First-principles data

crystal; symmetry; system; functional; density of states within about 0.2 eV of the Fermi level [states/eV per atom]; spin polarisation near the Fermi level [%]; largest spin moment on one atom [μB]
CoPdNi2; R3m; (11-20) facet, 7.7 Å film; WC; 1.406; -73.62; 1.978